methylated amorphous SiO2 with 2.8 Si-CH3/nm² and 1.4 OH/nm² (model of SiOCH), full inhibitor layer of phenol (bound by phenol → C6H5O* + H*, opening a bond of the surface), 1.45 nm² periodic slab, molecular surface concentration 3.4 nm⁻²
functional: HSE06-D3(BJ)//r²SCAN+rVV10
remark: r2SCAN+rVV10 missed its lab check on layers' densities and losses; one patch of a glass that a learned potential made; the layer with a gap isn't in its best packing; the slab may have a lower form; this layer may not form
ΔE_rxn for re-adsorbing the most weakly bound molecule: -2.02 eV

bare Ru(0001) slab, full inhibitor layer of chlorotrimethylsilane (bound by SiMe3Cl → SiC3H8Cl* + ½ H2), 1.57 nm² periodic slab, molecular surface concentration 1.9 nm⁻²
functional: RPBE//r²SCAN+rVV10
remark: r2SCAN+rVV10 missed its lab check on layers' densities and losses; a denser layer of further products may form; a molecule has in effect broken; another form might fill its gaps; other bonds change too
ΔE_rxn for re-adsorbing the most weakly bound molecule: 1.97 eV

OH-covered wurtzite CoO(0001) (5.7 bridging OH/nm²) as a model for the native oxide on Co, full inhibitor layer of pyridine (bound by pyridine → pyridine*), 1.40 nm² periodic slab, molecular surface concentration 2.8 nm⁻²
functional: HSE06-D3(BJ)//r²SCAN+rVV10
remark: r2SCAN+rVV10 missed its lab check on layers' densities and losses; the layer with a gap isn't in its best packing; this layer may not form
ΔE_rxn for re-adsorbing the most weakly bound molecule: -1.76 eV